- hydrolytic cleavage of the Si–H bond in Si(SiH$_3$)F$_2$-H (a cluster representing silicon) in liquid water, pure water, 3 explicit water molecules added, via the associative pathway: ωB97M-V/SMD//B3LYP-D4 (remark: this method missed its lab check) relative electronic energy of the pre-reactive complex (separated reactants set to zero) -25.9 kJ mol⁻¹, electronic energy of the first transition state (Si–O bond formation with 2 hydrogen transfers) with respect to the isolated reactants 2.2 kJ mol⁻¹, adduct-intermediate electronic energy measured from the reactants at infinite separation -26.8 kJ mol⁻¹, electronic energy of TS2 (Si–H bond cleavage and H transfer) relative to separated reactants 25.4 kJ mol⁻¹, electronic energy of the product complex relative to the isolated reactants -96.7 kJ mol⁻¹
- HF$_2$⁻-mediated Si–Ge bond scission in the SiGe model cluster SiH(GeH$_3$)(OH)-GeH$_3$ in water, with 3 extra explicit water molecules and 1 M etchant, via an associative route: ωB97M-V/SMD//B3LYP-D4 (remark: this method missed its lab check) relative electronic energy of the pre-reactive complex (separated reactants set to zero) -40.3 kJ mol⁻¹, electronic energy change from the separated reactants to the first transition state (forming the Si-F bond) -17.3 kJ mol⁻¹, relative electronic energy of the first intermediate (adduct, separated reactants = 0) -27.7 kJ mol⁻¹, TS2 electronic energy (Si-Ge bond breaks, vs. free reactants) -18.7 kJ mol⁻¹, electronic energy of the second intermediate (bond cleaved, new group on the central atom) relative to the separated reactants -20.1 kJ mol⁻¹, electronic energy of transition state 3, where the silicon–fluorine bond forms, relative to infinitely separated reactants -11.9 kJ mol⁻¹
- the aqueous cleavage of the Hf-O bond of Hf(OH)3-OHf(OH)3 (a cluster model of HfO2) by H2SO4, 3 further explicit waters, etchant at 1 mol/L, its parts already together, a path on which the metal first binds the new group: ωB97M-V/SMD//B3LYP-D4 (remark: this method missed its lab check; includes the metal's uptake of water; the metal may hold too few waters; forms with a further bridge, which can be much lower, were left out) relative electronic energy of the pre-reactive complex (separated reactants set to zero) -224.5 kJ mol⁻¹, electronic energy change from the separated reactants to the first transition state (forming the Hf-O bond) -205.1 kJ mol⁻¹, ΔE$_{elec}$(separated reactants → IM1, bond unbroken, new metal-bound group other than H2O) -270.2 kJ mol⁻¹, ΔE(TS2, H transfer) relative to separated reactants -219.7 kJ mol⁻¹, electronic energy of the second reaction intermediate referenced to the free reactants (before bond cleavage, metal bearing a new non-water ligand) -225.5 kJ mol⁻¹, ΔE$_{el}$ of the Hf–O bond-breaking transition state TS3 vs. separated reactants -211.8 kJ mol⁻¹
- the aqueous cleavage of the Si-O bond of SiF3-OSi(OH)F2 (a cluster model of SiO2) by H3PO4, 3 further explicit waters, etchant at 1 mol/L, associative path: ωB97M-V/SMD//B3LYP-D4 (remark: this method missed its lab check) relative electronic energy of the pre-reactive complex (separated reactants set to zero) -57.7 kJ mol⁻¹, relative electronic energy of the first intermediate (adduct, separated reactants = 0) -80.3 kJ mol⁻¹, E$_{el}$(TS2, Si–O forming) − E$_{el}$(separated reactants) -60.8 kJ mol⁻¹, E$_{elec}$ rel. to isolated reactants (2nd intermediate, adduct) -74.5 kJ mol⁻¹, TS3 electronic energy referenced to the free reactants (Si-O bond-breaking and H-transfer step) -41.2 kJ mol⁻¹, electronic energy of the product complex relative to the isolated reactants -55.5 kJ mol⁻¹
- breaking of the In-As bond in a cluster model of InAs, InCl$_2$(H$_2$O)-AsH$_2$, on reaction with HBr in the aqueous phase, route starting with metal binding of the new group, in 1 M pre-associated etchant with 3 extra explicit solvent waters: ωB97M-V/SMD//B3LYP-D4 (remark: this method missed its lab check; includes the metal's uptake of water; the metal may hold too few waters) relative electronic energy of the pre-reactive complex (separated reactants set to zero) -46.0 kJ mol⁻¹, electronic energy change from the separated reactants to the first transition state (forming the In-Br bond) -38.2 kJ mol⁻¹, ΔE$_{elec}$(separated reactants → IM1, bond unbroken, new metal-bound group other than H2O) -72.0 kJ mol⁻¹, ΔE(TS2, H transfer) relative to separated reactants -10.8 kJ mol⁻¹, electronic energy of the second reaction intermediate referenced to the free reactants (before bond cleavage, metal bearing a new non-water ligand) -64.9 kJ mol⁻¹, ΔE$_{el}$ of the In–As bond-breaking transition state TS3 vs. separated reactants -49.2 kJ mol⁻¹
- wet-etch step in which aqueous H$_3$PO$_4$ breaks the Si-O bond of SiH(OSiH$_3$)$_2$-OSiH$_3$ (a cluster representing HSQ), with 3 extra explicit water molecules and 1 M etchant, via an associative route: ωB97M-V/SMD//B3LYP-D4 (remark: this method missed its lab check) relative electronic energy of the pre-reactive complex (separated reactants set to zero) -41.6 kJ mol⁻¹, electronic energy change from the separated reactants to the first transition state (forming the Si-O bond) -4.1 kJ mol⁻¹, adduct-intermediate electronic energy measured from the reactants at infinite separation -9.1 kJ mol⁻¹, electronic energy ΔE$_{el}$ of the second TS (H transfer with rupture of the Si–O bond) referenced to the infinitely separated reactants 2.4 kJ mol⁻¹, electronic energy of the product complex relative to the isolated reactants -36.4 kJ mol⁻¹
- aqueous Si(OH)$_2$F-H + F⁻ reaction (Si–H scission), with 3 extra explicit water molecules and 1 M etchant, via an associative route: ωB97M-V/SMD//B3LYP-D4 (remark: this method missed its lab check) relative electronic energy of the pre-reactive complex (separated reactants set to zero) -63.9 kJ mol⁻¹, electronic energy change from the separated reactants to the first transition state (forming the Si-F bond) -52.2 kJ mol⁻¹, relative electronic energy of the first intermediate (adduct, separated reactants = 0) -80.2 kJ mol⁻¹, TS2 electronic energy (Si-H bond breaks, vs. free reactants) 18.2 kJ mol⁻¹, electronic energy of the second intermediate (bond cleaved, new group on the central atom) relative to the separated reactants 7.0 kJ mol⁻¹, electronic energy of TS3 (2 H transfers) relative to the separated reactants 21.4 kJ mol⁻¹
- OH⁻-mediated Si–O bond scission in the SiO$_2$ model cluster Si(OH)$_3$-OSi(OH)$_3$ in water, no further explicit waters, etchant at 1 mol/L, associative path: ωB97M-V/SMD//B3LYP-D4 (remark: this method missed its lab check; with so few waters the separated reactants lie too high, so the etchant seems too reactive) relative electronic energy of the pre-reactive complex (separated reactants set to zero) -112.9 kJ mol⁻¹, TS1 electronic energy relative to infinitely separated reactants (Si-O bond forming, H transferring) -70.7 kJ mol⁻¹, adduct-intermediate electronic energy measured from the reactants at infinite separation -106.1 kJ mol⁻¹, TS2 electronic energy (Si-O bond breaks, vs. free reactants) -79.7 kJ mol⁻¹, electronic energy of the product complex relative to the isolated reactants -100.3 kJ mol⁻¹
- the aqueous oxidation of the Ge-Ge bond of GeH3-GeH3 (a cluster model of germanium) by HO2⁻, 3 further explicit waters, etchant at 1 mol/L, one-step oxidation: ωB97M-V/SMD//B3LYP-D4 (remark: this method missed its lab check) relative electronic energy of the pre-reactive complex (separated reactants set to zero) -22.2 kJ mol⁻¹, electronic energy of the product complex relative to the isolated reactants -373.6 kJ mol⁻¹
- aqueous oxidation of the Si-Si bond of SiH3-SiH3 (a cluster model of silicon) by peracetic acid with HF, one-step oxidation mechanism, with 3 additional explicit waters, etchant as a preformed complex at 1 M: ωB97M-V/SMD//B3LYP-D4 (remark: this method missed its lab check) relative electronic energy of the pre-reactive complex (separated reactants set to zero) -15.6 kJ mol⁻¹, electronic energy of the transition state relative to the separated reactants (2 Si-O bonds form, Si-Si breaks, O-O breaks and 4 H transfers) 76.4 kJ/mol, electronic energy of the product complex relative to the isolated reactants -541.4 kJ mol⁻¹
- water-induced Zr–O bond scission in aqueous ZrF$_3$-OZr(OH)$_3$ (a molecular model of ZrO$_2$), hydrolytic cleavage in neat water with 3 additional explicit waters: ωB97M-V/SMD//B3LYP-D4 (remark: this method missed its lab check; includes the metal's uptake of water; the metal may hold too few waters; forms with a further bridge, which can be much lower, were left out) relative electronic energy of the pre-reactive complex (separated reactants set to zero) -149.0 kJ mol⁻¹, electronic energy change from isolated reactants to the transition state for zirconium–oxygen bond cleavage -109.3 kJ mol⁻¹, electronic energy of the product complex relative to the isolated reactants -131.6 kJ mol⁻¹
- Si nitride Si-N bond cleavage by H$_3$PO$_4$ + H$_3$O⁺ (Si(OH)$_3$-NHSiH$_3$ cluster, water as solvent), microsolvated by 3 additional H2O, c(preassociated etchant) = 1 mol/L, associative path: ωB97M-V/SMD//B3LYP-D4 (remark: this method missed its lab check) relative electronic energy of the pre-reactive complex (separated reactants set to zero) -59.1 kJ mol⁻¹, electronic energy change from the separated reactants to the first transition state (forming the Si-O bond) -40.8 kJ mol⁻¹, adduct-intermediate electronic energy measured from the reactants at infinite separation -85.5 kJ mol⁻¹, TS2 electronic energy (Si-N bond breaks, vs. free reactants) -56.1 kJ mol⁻¹, electronic energy of the product complex relative to the isolated reactants -115.5 kJ mol⁻¹
- aqueous oxidation of the Si-Si bond of Si(OH)-Si at a corner of a ten-atom cage cut from silicon and capped with H, as on a (111) face (a cluster model of silicon) by HO2⁻, microsolvated by 3 additional H2O, c(etchant) = 1 mol/L, oxidation in multiple steps: ωB97M-V/SMD//B3LYP-D4 (remark: this method missed its lab check) relative electronic energy of the pre-reactive complex (separated reactants set to zero) -71.7 kJ mol⁻¹, electronic energy change from the separated reactants to the first transition state (forming the Si-O bond) -37.8 kJ mol⁻¹, adduct-intermediate electronic energy measured from the reactants at infinite separation -65.4 kJ mol⁻¹, electronic energy of the second transition state relative to the separated reactants (Si-O forms, Si-Si breaks, O-O breaks and H transfer) -45.4 kJ/mol, electronic energy of the product complex relative to the isolated reactants -573.7 kJ mol⁻¹
- the aqueous cleavage of the Y-O bond of YCl2(H2O)-OY(OH)2(H2O) (a cluster model of Y2O3) by acid hydrolysis with H3O⁺, 3 further explicit waters, etchant at 1 mol/L, hydrolysis: ωB97M-V/SMD//B3LYP-D4 (remark: this method missed its lab check; includes the metal's uptake of water; the metal may hold too few waters; forms with a further bridge, which can be much lower, were left out) relative electronic energy of the pre-reactive complex (separated reactants set to zero) -221.6 kJ mol⁻¹, electronic energy change from isolated reactants to the transition state for yttrium–oxygen bond cleavage -169.5 kJ mol⁻¹, electronic energy of the product complex relative to the isolated reactants -187.0 kJ mol⁻¹
- breaking of the W-O bond in a cluster model of WO$_3$, WO$_2$(OH)-OWO$_2$OH, on reaction with NH$_3$ in the aqueous phase, 3 extra explicit H2O, [etchant] = 1 M, incoming ligand coordinates to the metal first: ωB97M-V/SMD//B3LYP-D4 (remark: this method missed its lab check; includes the metal's uptake of water; the metal may hold too few waters; forms with a further bridge, which can be much lower, were left out) relative electronic energy of the pre-reactive complex (separated reactants set to zero) -138.7 kJ mol⁻¹, TS1 electronic energy relative to infinitely separated reactants (W-N bond forming, H transferring) -57.6 kJ mol⁻¹, electronic energy of the intermediate (bond intact, new non-water ligand on the metal) relative to separated reactants -133.7 kJ mol⁻¹, TS2 electronic energy (W-O bond breaks, vs. free reactants) -78.3 kJ mol⁻¹, electronic energy of the product complex relative to the isolated reactants -116.2 kJ mol⁻¹
- the aqueous cleavage of the Si-O bond of Si(OSiH3)2(OH)-OSiH3 (a cluster model of SiO2) by OH⁻ with N(CH3)4⁺, 3 further explicit waters, etchant at 1 mol/L, its parts already together, associative path: ωB97M-V/SMD//B3LYP-D4 (remark: this method missed its lab check) relative electronic energy of the pre-reactive complex (separated reactants set to zero) -96.8 kJ mol⁻¹, TS1 electronic energy relative to infinitely separated reactants (Si-O bond forming, H transferring) -44.7 kJ mol⁻¹, adduct-intermediate electronic energy measured from the reactants at infinite separation -102.4 kJ mol⁻¹, TS2 electronic energy (Si-O bond breaks, vs. free reactants) -70.7 kJ mol⁻¹, electronic energy of the product complex relative to the isolated reactants -96.4 kJ mol⁻¹